DFT results

YFe4Cu3O12 in Im-3, spins up-up-down-down by AM05 => total magnetic moment per atom 0.00 μB per atom
VTe in Cmcm, -2% biaxial strain in the (001) plane by HSE12s => total magnetic moment per atom 0.00 μB per atom
Mg₂Co₃Ga in R3̄m by DFT-r2SCAN => total magnetic moment per atom 0.70 μB per atom
SrRhAg₂F₈ in I4̄m2, at 4 GPa by DFT-PBEsol => total magnetic moment per atom 0.08 μB per atom
Y₂MnCuSi₄ in Amm2, on the lattice of La2MnCuSi4 by PBEsol+SOC => total magnetic moment per atom 0.23 μB per atom
Na₂InNiF₈ in P2/m, on the lattice of Ag2InNiF8 by rev-vdW-DF2 => total magnetic moment per atom 0.08 μB per atom
LaTa₂Fe₃ in P4/mmm, spins alternating (110) planes by DFT-PBEsol => total magnetic moment per atom 0.00 μB per atom
Ag₂CrO₂ in P3̄m1, spins parallel by DFT-r2SCAN => total magnetic moment per atom 0.55 μB per atom
Fe₃PtNi₄ in C2/m, -1.5% biaxial strain in the (010) plane by DFT-HSE06 => total magnetic moment per atom 1.58 μB per atom
UCo₆Ge₆ in P6/mmm, +0.8% uniaxial strain along [11-20] by DFT-PBEsol (remark: doubtful) => total magnetic moment per atom 0.18 μB per atom
FePdAs in P4/nmm, on the lattice of FePdP by DFT-r2SCAN => total magnetic moment per atom 0.40 μB per atom
Rh₈FeCo in Cmmm by DFT-PBEsol => total magnetic moment per atom 0.43 μB per atom